Q: What does r²SCAN+rVV10 give for ordered Bi2Se1.5S1.5 (Pmc21)?
A: The binding energy of a hydrogen-like donor is 2.4 meV, the orbital radius of a hydrogen-like donor is 48.0 Å and the static permittivity that screens a point charge is 61.3.

Q: What does r²SCAN+rVV10 give for Zn2InAsTe2 (Pmn21)?
A: The binding energy of a hydrogen-like donor is 7.9 meV, the orbital radius of a hydrogen-like donor is 76.6 Å and the static permittivity that screens a point charge is 11.8.

Task: estimate the r2SCAN result for ordered CdIn0.5Ga0.5GeN3 (I-42d).
Answer: binding energy of a hydrogen-like donor 12.9 meV, orbital radius of a hydrogen-like donor 47.5 Å and static permittivity that screens a point charge 11.8

Q: What does r2SCAN give for Y2MgSe4 spinel?
A: The binding energy of a hydrogen-like donor is 43.2 meV, the orbital radius of a hydrogen-like donor is 13.6 Å and the static permittivity that screens a point charge is 12.3.

Q: What does r²SCAN+rVV10 give for MgGa2SnAs4 (I-42m)?
A: The binding energy of a hydrogen-like donor is 5.0 meV, the orbital radius of a hydrogen-like donor is 107.9 Å and the static permittivity that screens a point charge is 13.3.

Q: What does r2SCAN give for anti-bixbyite Mg3N2?
A: The binding energy of a hydrogen-like donor is 34.4 meV, the orbital radius of a hydrogen-like donor is 21.5 Å and the static permittivity that screens a point charge is 9.7.

Task: estimate the r²SCAN+rVV10 result for In3AsSe3 (Pmm2).
Answer: binding energy of a hydrogen-like donor 10.6 meV, orbital radius of a hydrogen-like donor 54.9 Å and static permittivity that screens a point charge 12.4

Q: What does r2SCAN give for ordered In0.5Ga0.5P (I-42d)?
A: The binding energy of a hydrogen-like donor is 9.7 meV, the orbital radius of a hydrogen-like donor is 60.8 Å and the static permittivity that screens a point charge is 12.3.

Task: estimate the r2SCAN result for Mg5Zn4O9 (C2/m).
Answer: binding energy of a hydrogen-like donor 24.9 meV, orbital radius of a hydrogen-like donor 19.3 Å and static permittivity that screens a point charge 14.8

Q: What does r²SCAN+rVV10 give for Sb2SeS2 (R-3m)?
A: The binding energy of a hydrogen-like donor is 0.5 meV, the orbital radius of a hydrogen-like donor is 145.7 Å and the static permittivity that screens a point charge is 124.0.

Q: What does r2SCAN give for CdGeN2 (Pna21)?
A: The binding energy of a hydrogen-like donor is 17.6 meV, the orbital radius of a hydrogen-like donor is 36.0 Å and the static permittivity that screens a point charge is 11.4.

Task: estimate the r²SCAN+rVV10 result for KBiSe2 (C2/c).
Answer: binding energy of a hydrogen-like donor 2.1 meV, orbital radius of a hydrogen-like donor 74.7 Å and static permittivity that screens a point charge 48.6

Q: What does r²SCAN+rVV10 give for Tl2ZrSnS4 (C2/c)?
A: The binding energy of a hydrogen-like donor is 3.2 meV, the orbital radius of a hydrogen-like donor is 54.7 Å and the static permittivity that screens a point charge is 41.6.

Q: What does r2SCAN give for ordered Mg0.5Zn0.5O (R-3m)?
A: The binding energy of a hydrogen-like donor is 21.53 meV, the orbital radius of a hydrogen-like donor is 21.2 Å and the static permittivity that screens a point charge is 15.7.

Task: estimate the r²SCAN+rVV10 result for Ba3In2O5Cl2 (I4/mmm).
Answer: binding energy of a hydrogen-like donor 17.88 meV, orbital radius of a hydrogen-like donor 19.4 Å and static permittivity that screens a point charge 20.8

Q: What does LDA give for BaAl2As2 (P21/c)?
A: The binding energy of a hydrogen-like donor is 17.8 meV, the orbital radius of a hydrogen-like donor is 19.7 Å and the static permittivity that screens a point charge is 20.1.